DFT results

[DFT-HSE06] ScBN2 (P3m1), (11-20) surface plane, 9.1 Å thick layer: computed Eg = 1.77 eV
[DFT-HSE06] SrPtAl2Si (I4mm), (100) surface plane, 10.5 Å thick layer: computed Eg = 0.00 eV
[DFT-PBEsol] IrPdSi2 (Pmc21), (010) surface plane, 12.1 Å thick layer: computed Eg = 0.00 eV
[DFT-r2SCAN] MgAlB4 (P6/mmm): computed Eg = 0.00 eV; vs expt.: MgAlB4 (phase not stated): band gap = 0 eV (a metal, no gap)
[DFT-HSE06] La2CoNiO6 (R-3), (11-20) surface plane, 10.9 Å thick layer: computed Eg = 0.91 eV
[DFT-HSE06] Pd5Ni (R32), (10-10) surface plane, 4.0 Å thick layer: computed Eg = 0.00 eV
[OFR2] CsAlC2O6 (P-1): computed Eg = 4.54 eV
[PBEsol+SOC] Hf2Mn3Ge (P63/mmc), (10-10) surface plane, 4.3 Å thick layer (remark: doubtful): computed Eg = 0.00 eV
[DFT-HSE06] Sr2FeNbO6 (P21/c) (remark: not the ground state): computed Eg = 2.77 eV; vs expt.: Sr2FeNbO6 (cubic double perovskite, Fm-3m): band gap = 2.06 eV
[DFT-HSE06] Ba2Sr2Zn (I4/mmm): computed Eg = 0.00 eV
[DFT-HSE06] Ba2Ca2P2O (I4/mmm): computed Eg = 1.22 eV
[DFT-PBEsol] Na6MgSn2 (C2/m), (001) surface, 9.2 Å film: computed Eg = 0.00 eV
[DFT-HSE06] Fe2Pd3Ni (C2/m): computed Eg = 0.00 eV
[HISS] Zr3N2 (R3m), (11-20) surface plane, 9.6 Å thick layer: computed Eg = 0.00 eV
[HSEsol] ordered AlP0.5Sb0.5 (R3m), (11-20) surface plane, 8.2 Å thick layer: computed Eg = 1.41 eV
[LC-ωPBE] MgCd3Zn2S6 (Cm): computed Eg = 8.01 eV
[HISS+SOC] Sc6Zn5Sn, slab cut parallel to the (010) plane, ~7 Å thick ({110} of the parent cubic lattice), outermost Sc replaced by Lu: computed Eg = 0.00 eV
[DFT-PBEsol] SrCuInSe3 (P21/m), (010) surface plane, 4.0 Å thick layer: computed Eg = 1.58 eV
[optPBE-vdW] K3NbSe2Te2 (Fmm2), (110) surface, 16.2 Å film: computed Eg = 1.41 eV
[DFT-HSE06] CaLa2Ag3Au3 (P-62m): computed Eg = 0.00 eV
[HISS+SOC] ordered Cd0.2Zn0.8S0.6Te0.4 (Imm2), (010) surface plane, 8.1 Å thick layer: computed Eg = 2.16 eV
[mBEEF] CaMgAu2 (R-3m), (11-20) surface plane, 4.7 Å thick layer: computed Eg = 0.00 eV
[DFT (LDA)] Nb6CuAs2 (P-62m): computed Eg = 0.00 eV
[DFT-HSE06] Zr4RuRh (P4/mmm), (110) surface plane, 4.6 Å thick layer: computed Eg = 0.00 eV